{"formula": "AuPd3Mg4", "sg": "R-3m, #166", "xc": "GGA-PBEsol", "lowest zone-centre optic mode frequency (negative when imaginary) [1/cm]": 70.43}
{"formula": "MgIr2Zn6", "sg": "R-3m", "xc": "PET-OMat-S (machine-learned potential)", "lowest zone-centre optic mode frequency (negative when imaginary) [1/cm]": 12.67}